Q: What does HSE06 (on a learned potential's structures, which DFT didn't relax again where its forces were small, with any size correction from that potential's own relaxations, and in HSE06's lattice) give for BeRh2O4 (Pnma) (ion: Cu, by: interstitial, directions: 1)?
A: The HSE06 diffusion barrier for interstitial copper along the most favourable path is 1.73 eV.

Task: estimate the a search for hops corrected in HSE06 (with a learned potential, which alone relaxed some or all structures) result for Gd5Ru2O12 (C2/m).
Answer: HSE06 diffusion barrier for interstitial copper along the most favourable path 1.92 eV